{"formula": "bare MgO(100)", "case": "reaction Mg* + 2 CH3COOH(g) → Mg vacancy holding 2 H + Mg(CH3COO)2(g) at a top Mg atom (originally bonded to 5 O), 1.41 nm² cell", "xc": "r²SCAN+rVV10", "remark": "this method missed its lab check on which materials etch", "total reaction energy per atom removed [eV]": 0.55}
{"formula": "(100) surface of HfF4", "case": "reaction Hf* + 4 F* + 2 Si(CH3)3(OCH3)(g) → Hf vacancy + HfF2(OCH3)2(g) + 2 SiF(CH3)3(g) at a top Hf atom (originally bonded to 6 F), periodic surface cell, 1.52 nm² in area", "xc": "rev-vdW-DF2//r²SCAN+rVV10", "remark": "r2SCAN+rVV10 missed its lab check on which materials etch", "total reaction energy per atom removed [eV]": 2.44}
{"formula": "bulk solid phase of CoCl2", "sg": "R-3m", "case": "etch reaction CoCl2(s) + CH3CN(g) → CoCl2(CH3CN)(g)", "xc": "ωB97M-V//r²SCAN+rVV10", "remark": "only r2SCAN+rVV10 has a lab check's verdict", "total reaction energy per atom removed [eV]": 1.54}
{"formula": "fluorinated β-Ga2O3(010), with 11.6 F per nm²", "case": "reaction Ga* + 3 F* + 2 Zn(C2H5)2(g) → Ga vacancy + GaF(C2H5)2(g) + 2 ZnF(C2H5)(g) at a top Ga atom (originally bonded to 3 F and 2 O), 1.37 nm² cell", "xc": "r²SCAN+rVV10", "remark": "this method missed its lab check on which materials etch; the surface is metastable, as it has a lower form", "total reaction energy per atom removed [eV]": 4.09}
{"formula": "bulk solid phase of MnCl2", "sg": "R-3m", "case": "etch reaction MnCl2(s) + 2 CO(g) → MnCl2(CO)2(g)", "xc": "r²SCAN+rVV10", "remark": "another spin state is close in energy", "total reaction energy per atom removed [eV]": 1.39}
{"formula": "fluorinated (110) surface of rutile SnO2 bearing 9.3 F atoms per nm²", "case": "reaction Sn* + 4 F* + 3 SiH4(g) → Sn vacancy + SnH3F(g) + 3 SiH3F(g) at a top Sn atom (originally bonded to 5 O and 1 F), periodic surface cell, 1.29 nm² in area", "xc": "RPBE//r²SCAN+rVV10", "remark": "r2SCAN+rVV10 missed its lab check on which materials etch; sensitive to the slab's thickness", "total reaction energy per atom removed [eV]": 0.56}
{"formula": "amorphous-phase HfF4", "case": "reaction Hf* + 4 F* + 3 SiCl4(g) → Hf vacancy + HfFCl3(g) + 3 SiFCl3(g) at a top Hf atom (originally bonded to 6 F), periodic surface cell, 1.39 nm² in area", "xc": "r²SCAN+rVV10", "remark": "this method missed its lab check on which materials etch; one site of one small amorphous model", "total reaction energy per atom removed [eV]": 1.93}
{"formula": "bulk solid phase of GaF3", "sg": "R-3c", "case": "etch reaction GaF3(s) + HCl(g) → GaF2Cl(g) + HF(g)", "xc": "ωB97M-V//r²SCAN+rVV10", "remark": "only r2SCAN+rVV10 has a lab check's verdict", "total reaction energy per atom removed [eV]": 2.32}
{"formula": "bulk Mo", "sg": "Im-3m", "case": "etch reaction Mo(s) + 6 CO(g) → Mo(CO)6(g)", "xc": "RPBE//r²SCAN+rVV10", "remark": "only r2SCAN+rVV10 has a lab check's verdict", "total reaction energy per atom removed [eV]": -4.54}
{"formula": "fluorinated α-Al2O3 (0001) surface with an F coverage of 15.3 nm⁻²", "case": "reaction Al* + 3 F* + SiH4(g) → Al vacancy + AlHF2(g) + SiH3F(g) at a top Al atom (originally bonded to 3 O and 3 F), periodic surface cell, 1.37 nm² in area", "xc": "RPBE//r²SCAN+rVV10", "remark": "r2SCAN+rVV10 missed its lab check on which materials etch", "total reaction energy per atom removed [eV]": 2.90}
{"formula": "bulk solid phase of Cu2O", "sg": "Pn-3m", "case": "etch reaction 1/2 Cu2O(s) + CH3OH(g) → Cu(OCH3)(g) + 0.5 H2O(g)", "xc": "r²SCAN+rVV10", "total reaction energy per atom removed [eV]": 3.24}
{"formula": "m-HfO2(-111) fluorinated to 18.3 F per nm²", "case": "reaction Hf* + 4 F* + Hacnac(g) → Hf vacancy + HfF3(acnac)(g) + HF(g) (acnac = 4-iminopent-2-en-2-olate) at a top Hf atom (originally bonded to already come out onto the surface, 6.3 Å from its site, and has 6 F), surface: rebuilt, cell area: 1.31 nm²", "xc": "r²SCAN+rVV10", "remark": "this method missed its lab check on which materials etch; the surface has many rebuilt forms, and lower ones may exist; the surface is metastable, as it has a lower form", "total reaction energy per atom removed [eV]": 2.59}